First-principles data

hexagonal IrV2C(11-20) surface (P6_3/mmc, hexagonal) (5.6 Å thick film) was studied in vdW-DF-C09, where its density of states within about 0.2 eV of the Fermi energy equals 0.954 states/eV per atom.
Within DFT-LDA, monoclinic Ni2CuCo3W2 (C2, monoclinic) (remark: doubtful: it includes the strain energy of another functional's geometry) is found to have an E_form of -0.02 eV/atom.
A Nb-for-Hg substitution in cinnabar-type HgSe (substituted fraction x = 1/12) was studied in MS1 (remark: doubtful: the moment doesn't fit the electron count, so bands are partly filled on this k-mesh), where its total spin magnetic moment of the cell equals 0.555 Bohr magnetons and its largest local spin magnetic moment μ_spin equals 0.495 Bohr magnetons.
Within MACE-MPA-0 (machine-learned potential), tetragonal Ga6MoNbZr8 (I-42m, tetragonal) is found to have an E_form of -0.53 eV/atom.